{"compound": "tetragonal BeAl₂SiN₄", "space_group": "I-42m", "system": "Al vacancy", "method": "r2SCAN with HSE06 band edges", "transition level above valence band (-2/-3) [eV]": 3.71, "transition level below conduction band (-2/-3) [eV]": 0.98}
{"compound": "hexagonal BaAl(BO₃)F₂", "space_group": "P-62c", "system": "O vacancy", "method": "HSE06", "remark": "further charges may be stable", "transition level above valence band (+2/0) [eV]": 3.94, "transition level below conduction band (+2/0) [eV]": 4.37, "transition level above valence band (0/-1) [eV]": 7.58, "transition level below conduction band (0/-1) [eV]": 0.72, "transition level above valence band (-1/-2) [eV]": 7.66, "transition level below conduction band (-1/-2) [eV]": 0.64}